Simulation summary

RPBE//rev-vdW-DF2 run on the reaction Ru(acac)2(CO)2* → Ru(acac)2(CO)* + CO* on Ru(0001), acac: acetylacetonate finished: transition-state energy referenced to the vapor-phase reactant = 0.56 eV
r2SCAN+rVV10//rev-vdW-DF2 run on surface reaction H₂(ad) → 2 H(ad) on Mo(321) with coadsorbed SiCl (5.4 nm⁻²), periodic surface cell of 1.11 square nanometres (remark: the same calculation in rev-vdW-DF2 missed its lab check on clean surfaces' barriers; the layer is metastable) finished: transition-state energy referenced to the vapor-phase reactant = -0.36 eV, ETS(covered) − ETS(clean), both relative to the gas phase = 0.20 eV
RPBE//rev-vdW-DF2 run on reaction Ir(EtCp)(chd)* → Ir(chd)* + (EtCp)* on Ir(111) precovered with 1.2 (EtCp) per nm², 1.61 nm² cell, chd: 1,3-cyclohexadiene (remark: any barrier to entering the layer is left out; DFT didn't follow the whole path; the saddle is mainly another motion than the bond's breaking) finished: transition-state energy referenced to the vapor-phase reactant = 2.51 eV
RPBE//rev-vdW-DF2 run on reaction Rh(acac)(cod)* → Rh(cyclo[CH2CH2CHCHCH2CHCHCH])(acac)* + H* on Rh(111) precovered with 5.1 H per nm², 1.57 nm² cell, acac: acetylacetonate, cod: 1,5-cyclooctadiene (remark: any barrier to entering the layer is left out) finished: transition-state energy referenced to the vapor-phase reactant = 1.84 eV